formula & theory & remark & result \\
\hline
amorphous Hf59Al41 oxynitride with 42% N & r2SCAN+rVV10 & a learned potential made the glass; this method failed its lab check; its conductivities tend to be low & 100 K thermal conductivity by the Allen-Feldman (AF) method 0.347 W/m-K; 150 K thermal conductivity by the Allen-Feldman (AF) method 0.493 W/m-K; 200 K thermal conductivity by the Allen-Feldman (AF) method 0.612 W/m-K; 250 K thermal conductivity by the Allen-Feldman (AF) method 0.704 W/m-K; 400 K thermal conductivity by the Allen-Feldman (AF) method 0.862 W/m-K; 500 K thermal conductivity by the Allen-Feldman (AF) method 0.914 W/m-K \\
amorphous Hf84Nb16 oxide & r2SCAN+rVV10 & a learned potential made the glass; this method failed its lab check; its conductivities tend to be low & 100 K thermal conductivity by the Allen-Feldman (AF) method 0.414 W/m-K; 150 K thermal conductivity by the Allen-Feldman (AF) method 0.574 W/m-K; 200 K thermal conductivity by the Allen-Feldman (AF) method 0.698 W/m-K; 250 K thermal conductivity by the Allen-Feldman (AF) method 0.790 W/m-K; 400 K thermal conductivity by the Allen-Feldman (AF) method 0.942 W/m-K; 500 K thermal conductivity by the Allen-Feldman (AF) method 0.989 W/m-K \\
amorphous Si15Ge6Se54Te25 & r2SCAN+rVV10 & a learned potential made the glass; this method failed its lab check; its conductivities tend to be low & 100 K thermal conductivity by the Allen-Feldman (AF) method 0.112 W/m-K; 150 K thermal conductivity by the Allen-Feldman (AF) method 0.117 W/m-K; 200 K thermal conductivity by the Allen-Feldman (AF) method 0.119 W/m-K; 250 K thermal conductivity by the Allen-Feldman (AF) method 0.121 W/m-K; 400 K thermal conductivity by the Allen-Feldman (AF) method 0.122 W/m-K; 500 K thermal conductivity by the Allen-Feldman (AF) method 0.123 W/m-K \\
amorphous Ge22Sb10Se39Te29 & r2SCAN+rVV10 & a learned potential made the glass; this method failed its lab check; its conductivities tend to be low & 600 K thermal conductivity by the Allen-Feldman (AF) method 0.133 W/m-K \\
non-crystalline As₄₂Sb₆Se₅₂ & r2SCAN+rVV10 & a learned potential made the glass; this method failed its lab check; its conductivities tend to be low & 600 K thermal conductivity by the Allen-Feldman (AF) method 0.153 W/m-K \\
non-crystalline Al₀.₈₉La₀.₁₁O₁.₅ & r2SCAN+rVV10 & a learned potential made the glass; this method failed its lab check; its conductivities tend to be low & 100 K thermal conductivity by the Allen-Feldman (AF) method 0.479 W/m-K; 150 K thermal conductivity by the Allen-Feldman (AF) method 0.760 W/m-K; 200 K thermal conductivity by the Allen-Feldman (AF) method 0.978 W/m-K; 250 K thermal conductivity by the Allen-Feldman (AF) method 1.14 W/m-K; 400 K thermal conductivity by the Allen-Feldman (AF) method 1.41 W/m-K; 500 K thermal conductivity by the Allen-Feldman (AF) method 1.50 W/m-K \\
non-crystalline As₃₄In₆Se₆₀ & r2SCAN+rVV10 & a learned potential made the glass; this method failed its lab check; its conductivities tend to be low & 100 K thermal conductivity by the Allen-Feldman (AF) method 0.134 W/m-K; 150 K thermal conductivity by the Allen-Feldman (AF) method 0.143 W/m-K; 200 K thermal conductivity by the Allen-Feldman (AF) method 0.146 W/m-K; 250 K thermal conductivity by the Allen-Feldman (AF) method 0.148 W/m-K; 400 K thermal conductivity by the Allen-Feldman (AF) method 0.150 W/m-K; 500 K thermal conductivity by the Allen-Feldman (AF) method 0.151 W/m-K \\
non-crystalline As₃₉Ge₃₀Se₃₁ & r2SCAN+rVV10 & a learned potential made the glass; this method failed its lab check; its conductivities tend to be low & 100 K thermal conductivity by the Allen-Feldman (AF) method 0.164 W/m-K; 150 K thermal conductivity by the Allen-Feldman (AF) method 0.176 W/m-K; 200 K thermal conductivity by the Allen-Feldman (AF) method 0.181 W/m-K; 250 K thermal conductivity by the Allen-Feldman (AF) method 0.183 W/m-K; 400 K thermal conductivity by the Allen-Feldman (AF) method 0.186 W/m-K; 500 K thermal conductivity by the Allen-Feldman (AF) method 0.187 W/m-K \\